Calculated properties

With PBEsol, we obtain for LiIrB (Fddd, #70) (relaxed using the r2SCAN functional, a the shortest axis and c the longest) a ballistic conductance per area (across the (001) plane) of 0.0943 ×10¹⁵ S/m², a ballistic conductance per area (across the (100) plane) of 0.125 ×10¹⁵ S/m², a ballistic conductance per area (across the (010) plane) of 0.155 ×10¹⁵ S/m², a ballistic conductance per area (across the (110) plane) of 0.142 ×10¹⁵ S/m², a ballistic conductance per area (across the (101) plane) of 0.129 ×10¹⁵ S/m² and a ballistic conductance per area (across the (011) plane) of 0.140 ×10¹⁵ S/m².
With r2SCAN + spin-orbit coupling, we obtain for Lu2Ir3Si5 (Ibam, #72) (r2SCAN cell and atomic positions, with b > a > c) a ballistic conductance per area (across the (001) plane) of 0.207 ×10¹⁵ S/m², a ballistic conductance per area (across the (100) plane) of 0.200 ×10¹⁵ S/m², a ballistic conductance per area (across the (010) plane) of 0.208 ×10¹⁵ S/m², a ballistic conductance per area (across the (110) plane) of 0.214 ×10¹⁵ S/m², a ballistic conductance per area (across the (101) plane) of 0.208 ×10¹⁵ S/m² and a ballistic conductance per area (across the (011) plane) of 0.209 ×10¹⁵ S/m².
With r2SCAN + spin-orbit coupling, we obtain for YPtGe (Pnma, #62) (r2SCAN-relaxed structure, b < a < c) a ballistic conductance per area (across the (001) plane) of 0.310 ×10¹⁵ S/m², a ballistic conductance per area (across the (100) plane) of 0.343 ×10¹⁵ S/m², a ballistic conductance per area (across the (010) plane) of 0.533 ×10¹⁵ S/m², a ballistic conductance per area (across the (110) plane) of 0.484 ×10¹⁵ S/m², a ballistic conductance per area (across the (101) plane) of 0.335 ×10¹⁵ S/m² and a ballistic conductance per area (across the (011) plane) of 0.491 ×10¹⁵ S/m².
With PBEsol, we obtain for L12 Al3Zr (Pm-3m) (r2SCAN structure) a ballistic conductance per area (across the (001) plane) of 0.787 ×10¹⁵ S/m², a ballistic conductance per area (across the (110) plane) of 0.785 ×10¹⁵ S/m² and a ballistic conductance per area (across the (111) plane) of 0.778 ×10¹⁵ S/m².
Calculations on LiYCu2P2 (P-3m1) (r2SCAN structure) with r2SCAN + spin-orbit coupling yield a ballistic conductance per area (across the (0001) plane) of 0.0879 ×10¹⁵ S/m², a ballistic conductance per area (across the (10-10) plane) of 0.0816 ×10¹⁵ S/m², a ballistic conductance per area (across the (11-20) plane) of 0.0810 ×10¹⁵ S/m² and a ballistic conductance per area (across the (10-11) plane) of 0.0810 ×10¹⁵ S/m².
Calculations on Ca3Ga5 (Cmcm, #63) (relaxed using the r2SCAN functional, a the shortest axis and c the longest) with LAK yield a ballistic conductance per area (across the (001) plane) of 0.187 ×10¹⁵ S/m², a ballistic conductance per area (across the (100) plane) of 0.336 ×10¹⁵ S/m², a ballistic conductance per area (across the (010) plane) of 0.150 ×10¹⁵ S/m², a ballistic conductance per area (across the (110) plane) of 0.314 ×10¹⁵ S/m², a ballistic conductance per area (across the (101) plane) of 0.327 ×10¹⁵ S/m² and a ballistic conductance per area (across the (011) plane) of 0.166 ×10¹⁵ S/m².
Calculations on CaPdCd2 (Pnma, #62) (r2SCAN cell and atomic positions, with b > a > c) with LAK yield a ballistic conductance per area (across the (111) plane) of 0.456 ×10¹⁵ S/m².
Calculations on NaZnSb (P4/nmm) (r2SCAN structure) with PBEsol (remark: it has a gap, or nearly one, in some functional, so may be no metal) yield a ballistic conductance per area (across the (001) plane) of 0.0288 ×10¹⁵ S/m², a ballistic conductance per area (across the (100) plane) of 0.100 ×10¹⁵ S/m², a ballistic conductance per area (across the (110) plane) of 0.109 ×10¹⁵ S/m², a ballistic conductance per area (across the (101) plane) of 0.0908 ×10¹⁵ S/m² and a ballistic conductance per area (across the (111) plane) of 0.101 ×10¹⁵ S/m².
Calculations on chalcopyrite TlCuSe2 (structure optimized with r2SCAN) with PBEsol (remark: its Fermi surface is small, so slight doping could change this greatly; it has a gap, or nearly one, in some functional, so may be no metal) yield a ballistic conductance per area (across the (001) plane) of 0.0178 ×10¹⁵ S/m², a ballistic conductance per area (across the (100) plane) of 0.0186 ×10¹⁵ S/m², a ballistic conductance per area (across the (110) plane) of 0.0187 ×10¹⁵ S/m², a ballistic conductance per area (across the (101) plane) of 0.0190 ×10¹⁵ S/m² and a ballistic conductance per area (across the (111) plane) of 0.0190 ×10¹⁵ S/m².
With r2SCAN, we obtain for La3B2N4 (Immm, #71) (relaxed using the r2SCAN functional, a the shortest axis and c the longest) a ballistic conductance per area (across the (001) plane) of 0.127 ×10¹⁵ S/m², a ballistic conductance per area (across the (100) plane) of 0.211 ×10¹⁵ S/m², a ballistic conductance per area (across the (010) plane) of 0.177 ×10¹⁵ S/m², a ballistic conductance per area (across the (110) plane) of 0.195 ×10¹⁵ S/m², a ballistic conductance per area (across the (101) plane) of 0.203 ×10¹⁵ S/m² and a ballistic conductance per area (across the (011) plane) of 0.165 ×10¹⁵ S/m².
Calculations on FeSi-type rhenium monosilicide (structure optimized with r2SCAN) with HSE06 yield a ballistic conductance per area (across the (001) plane) of 0.521 ×10¹⁵ S/m², a ballistic conductance per area (across the (110) plane) of 0.494 ×10¹⁵ S/m² and a ballistic conductance per area (across the (111) plane) of 0.503 ×10¹⁵ S/m².
With PBEsol, we obtain for RhSe2 (Pnma) (r2SCAN structure, axes b < c < a) (remark: it has a gap, or nearly one, in some functional, so may be no metal) a ballistic conductance per area (across the (001) plane) of 0.112 ×10¹⁵ S/m², a ballistic conductance per area (across the (100) plane) of 0.107 ×10¹⁵ S/m², a ballistic conductance per area (across the (010) plane) of 0.111 ×10¹⁵ S/m², a ballistic conductance per area (across the (110) plane) of 0.111 ×10¹⁵ S/m², a ballistic conductance per area (across the (101) plane) of 0.112 ×10¹⁵ S/m² and a ballistic conductance per area (across the (011) plane) of 0.109 ×10¹⁵ S/m².
With r2SCAN + spin-orbit coupling, we obtain for Hf3Al3C5 (P63/mmc) (r2SCAN structure) a ballistic conductance per area (across the (0001) plane) of 0.0324 ×10¹⁵ S/m², a ballistic conductance per area (across the (10-10) plane) of 0.288 ×10¹⁵ S/m², a ballistic conductance per area (across the (11-20) plane) of 0.288 ×10¹⁵ S/m² and a ballistic conductance per area (across the (10-11) plane) of 0.287 ×10¹⁵ S/m².
Calculations on Li2Ca2Ta3O10 (I4/mmm) (r2SCAN structure) with LAK yield a ballistic conductance per area (across the (001) plane) of 0.0127 ×10¹⁵ S/m², a ballistic conductance per area (across the (100) plane) of 0.217 ×10¹⁵ S/m², a ballistic conductance per area (across the (110) plane) of 0.214 ×10¹⁵ S/m², a ballistic conductance per area (across the (101) plane) of 0.214 ×10¹⁵ S/m² and a ballistic conductance per area (across the (111) plane) of 0.213 ×10¹⁵ S/m².
With HSE06, we obtain for Ba5Al5Pb (P-6m2) (r2SCAN structure) a ballistic conductance per area (across the (0001) plane) of 0.115 ×10¹⁵ S/m², a ballistic conductance per area (across the (10-10) plane) of 0.146 ×10¹⁵ S/m², a ballistic conductance per area (across the (11-20) plane) of 0.153 ×10¹⁵ S/m² and a ballistic conductance per area (across the (10-11) plane) of 0.156 ×10¹⁵ S/m².
Calculations on NiPdSi (P-62m, #189) (structure optimized with r2SCAN) with HSE06 yield a ballistic conductance per area (across the (0001) plane) of 0.468 ×10¹⁵ S/m², a ballistic conductance per area (across the (10-10) plane) of 0.351 ×10¹⁵ S/m², a ballistic conductance per area (across the (11-20) plane) of 0.360 ×10¹⁵ S/m² and a ballistic conductance per area (across the (10-11) plane) of 0.430 ×10¹⁵ S/m².
With HSE06, we obtain for Li2BaSi (Pmmn) (r2SCAN structure, axes a < c < b) (remark: its Fermi surface is small, so slight doping could change this greatly) a ballistic conductance per area (across the (001) plane) of 0.0155 ×10¹⁵ S/m², a ballistic conductance per area (across the (100) plane) of 0.0254 ×10¹⁵ S/m², a ballistic conductance per area (across the (010) plane) of 0.0140 ×10¹⁵ S/m², a ballistic conductance per area (across the (110) plane) of 0.0228 ×10¹⁵ S/m², a ballistic conductance per area (across the (101) plane) of 0.0236 ×10¹⁵ S/m² and a ballistic conductance per area (across the (011) plane) of 0.0175 ×10¹⁵ S/m².
With r2SCAN, we obtain for MgAl2 (I41/amd, #141) (remark: not checked against measurements) a ballistic conductance per area (across the (001) plane) of 0.913 ×10¹⁵ S/m², a ballistic conductance per area (across the (100) plane) of 1.00 ×10¹⁵ S/m², a ballistic conductance per area (across the (110) plane) of 1.04 ×10¹⁵ S/m², a ballistic conductance per area (across the (101) plane) of 0.997 ×10¹⁵ S/m², a ballistic conductance per area (across the (111) plane) of 1.03 ×10¹⁵ S/m² and a ballistic conductance per area (mean over all planes) of 0.986 ×10¹⁵ S/m².
With HSE06, we obtain for YZn12 (I4/mmm) (r2SCAN structure) a ballistic conductance per area (across the (001) plane) of 0.590 ×10¹⁵ S/m², a ballistic conductance per area (across the (100) plane) of 0.380 ×10¹⁵ S/m², a ballistic conductance per area (across the (110) plane) of 0.400 ×10¹⁵ S/m², a ballistic conductance per area (across the (101) plane) of 0.549 ×10¹⁵ S/m² and a ballistic conductance per area (across the (111) plane) of 0.521 ×10¹⁵ S/m².
Calculations on Mo5Ge3C (P63/mcm, #193) (structure optimized with r2SCAN) with r2SCAN yield a ballistic conductance per area (across the (0001) plane) of 0.681 ×10¹⁵ S/m², a ballistic conductance per area (across the (10-10) plane) of 0.368 ×10¹⁵ S/m², a ballistic conductance per area (across the (11-20) plane) of 0.373 ×10¹⁵ S/m² and a ballistic conductance per area (across the (10-11) plane) of 0.575 ×10¹⁵ S/m².
Calculations on Ni2Ga3 (P-3m1, #164) with r2SCAN (remark: not checked against measurements) yield a ballistic conductance per area (across the (0001) plane) of 0.463 ×10¹⁵ S/m², a ballistic conductance per area (across the (10-10) plane) of 0.608 ×10¹⁵ S/m², a ballistic conductance per area (across the (11-20) plane) of 0.597 ×10¹⁵ S/m², a ballistic conductance per area (across the (10-11) plane) of 0.577 ×10¹⁵ S/m² and a ballistic conductance per area (mean over all planes) of 0.564 ×10¹⁵ S/m².
Calculations on Ti2CdC (P63/mmc, #194) (structure optimized with r2SCAN) with HSE06 yield a ballistic conductance per area (across the (0001) plane) of 0.185 ×10¹⁵ S/m², a ballistic conductance per area (across the (10-10) plane) of 0.634 ×10¹⁵ S/m², a ballistic conductance per area (across the (11-20) plane) of 0.615 ×10¹⁵ S/m² and a ballistic conductance per area (across the (10-11) plane) of 0.625 ×10¹⁵ S/m².
Calculations on L12 ZrRh3 with TASK (remark: not checked against measurements) yield a ballistic conductance per area (across the (001) plane) of 0.994 ×10¹⁵ S/m², a ballistic conductance per area (across the (110) plane) of 1.03 ×10¹⁵ S/m², a ballistic conductance per area (across the (111) plane) of 1.06 ×10¹⁵ S/m² and a ballistic conductance per area (mean over all planes) of 1.03 ×10¹⁵ S/m².
With r2SCAN + spin-orbit coupling, we obtain for RhBi3 (Pnma) (r2SCAN structure, axes b < a < c) (remark: without dispersion, so weakly bound layers or chains may lie too far apart) a ballistic conductance per area (across the (111) plane) of 0.362 ×10¹⁵ S/m².